compound, symmetry, system, method, r2SCAN-calculated energy of nondissociative adsorption of NH3 [eV]
Ti5CN4, R-3m, (10-110) surface, r2SCAN, -0.70
Ti4C3(201) slab, Cmmm, -, r2SCAN, -0.98
Fe3AlC, R-3m, (10-11) surface, r2SCAN, -0.90
Ti3NbIn2N2(0001) slab, P3m1, -, r2SCAN, -0.93